Crystal, Symmetry, Case, Theory, Lowest optical phonon at the zone centre (negative if imaginary) [cm⁻¹]
CaPbSn₂O₆, "Amm2, orthorhombic", -, MACE-MPA-0 (machine-learned potential), -61.01
MgGa5P4, R3m, -, SevenNet-0 (machine-learned potential), 26.59
In2O, Pn-3m, -, PET-OMat-S (machine-learned potential), -85.77
Hg2ZnTe3, C2, "+2% biaxial strain in the (100) plane, other dimensions held", GGA-PBEsol, 23.59
1T-TiTe2, P-3m1, -, rVV10, 94.87
CdZnSSe, "Pmm2, orthorhombic", +2.25% (100) biaxial strain, MACE-MPA-0 (machine-learned potential), 58.08
MnFeNi₄Pt₂, "P4̄m2, tetragonal", -, PET-OMat-S (machine-learned potential), 94.75
Y₅Bi₃, "P6₃/mcm, hexagonal", -, PET-OMAD-S (machine-learned potential), 59.12
alpha-Ga, -, -1.5% (001) biaxial strain, PET-OMAD-S (machine-learned potential), 81.93
InAlN2, P3m1, at 20 GPa, GGA-PBEsol, 125.6
BaAl₂HfO₆, "I4̄2m, tetragonal", -, SevenNet-l3i5 (machine-learned potential), -207.7
TiSi, "Cmmm, orthorhombic", +0.8% uniaxial deformation along [001], LDA, 129.1
Mo12Pt2AgAl, P2/m, -, MACE-MPA-0 (machine-learned potential), 38.92
W5Ta, Cmmm, -, MACE-MPA-0 (machine-learned potential), 63.46
SnGe₃, "P3̄m1, trigonal", "+4.5% (0001) biaxial strain, out-of-plane dimension fixed", PET-OMAD-S (machine-learned potential), 35.21
GeSi₉, "Cm, monoclinic", -, PET-MAD-S 1.6 (machine-learned potential), 110.1
V₂W₅N₇, "Amm2, orthorhombic", -, PET-MAD-S 1.6 (machine-learned potential), 44.64
rhombohedral Bi2Se3, R-3m, -, PBE+D3(BJ), 43.26
LiC, Immm, "+4.5% biaxial strain in the (001) plane, other dimensions held", GGA-PBEsol, 273.2
Fe2Co4GePb, P4/mmm, -, PET-OMat-S (machine-learned potential), 84.45
wurtzite CdSe, "P6₃mc, hexagonal", "+3% strain along the [112̄0] axis, no transverse cell relaxation", LDA, 33.87
MgZnSe₂, "R3m, rhombohedral", -, MACE-MPA-0+D3(BJ) (machine-learned potential), 47.88
Tl₂InBr₃, "Cmmm, orthorhombic", -, PET-MAD-S 1.6 (machine-learned potential), -25.35
AgBiS₂, "R3̄m, rhombohedral", -, revPBE, 59.98